DFT results

We ran r2SCAN meta-GGA on antiperovskite La3InO in Pm-3m (at 0.5 GPa) (remark: without LO-TO splitting) and found that its ω_max(Γ) is 336 cm⁻¹.
We ran DFT (PBEsol) on the titanium copper germanide Ti₂CuGe in P4/mmm ((001) plane strained biaxially by +1%) (remark: without LO-TO splitting) and found that its ω_max(Γ) is 324 cm⁻¹.
When Mg₂AsP₇ in P1 (+2% biaxial strain in (001), no Poisson relaxation) is calculated with HSE06 hybrid DFT (remark: without LO-TO splitting), the ω_max(Γ) is 485 cm⁻¹.
When Ga3Al2Bi3Sb2 in C2 is calculated with SevenNet-l3i5 (machine-learned potential) (remark: without LO-TO splitting), the ω_max(Γ) is 228 cm⁻¹.